{"formula": "amorphous SiO2 with 2.1 OSiMe3 and 2.1 OH groups per nm²", "case": "one impact of a neutral 50 eV Ar atom, impinging along the normal, aimed 0.1 Å from the highest Si, with the line 1.55 Å from an H atom 1.8 Å over the top and 1.67 Å from an H atom 1.9 Å over the top, surface at 0 K", "xc": "r2SCAN molecular dynamics", "remark": "not checked against measurements; one trajectory, not a mean; a learned potential made the glass", "angle of emergence of the backscattered Ar from the normal [deg]": 36, "angular deflection of the scattered argon from its initial direction [deg]": 144}